Calculated properties

corundum (Al₂O₃), lead on the aluminum site, charge 0, spin 1/2, about C3 symmetry, nucleus: Al with 6 O at 1.82 to 1.99 Å, 2.95 Å from the atom with the most spin, mean of 3 alike
functional: HSE06
e²qQ/h of ²⁷Al: -3.04 MHz
η_Q: 0.67
Voronoi spin population of the atom: -0.002 electrons
site-projected net spin of s character (PAW sphere): -0.001 electrons
l = 1 component of the spin population in the atom's PAW sphere: -0.001 electrons

wurtzite AlN (P63mc), C on N's site next to Ga on Al's site, charge 0, spin 1/2, about C1 symmetry, nucleus: Al with 3 N at 1.88 to 1.91 Å and 1 C at 1.94 Å, 1.94 Å from the atom with the most spin
functional: r²SCAN on HSE06 geometries
e²qQ/h of ²⁷Al: 4.28 MHz
Voronoi spin population of the atom: 0.008 electrons